Computed values

| compound | space group | case | theory | remark | result |
|---|---|---|---|---|---|
| L12 TiPd$_3$ | - | vanadium substituting for Ti, 1 in every 8 substituted | HSE12s | doubtful | mean density of states in a window of roughly ±0.4 eV centred on E$_F$ 0.177 states/eV per atom; total magnetization of the cell 2.001 μB |
| Ga5AlN2As4 | P3m1 | neutral Ga-on-As antisite (site 3 of 4), 48-atom cell | DFT (PBEsol) | - | average outward breathing displacement of the defect's nearest neighbours -0.017 Å; largest host-atom relaxation distance 0.094 Å |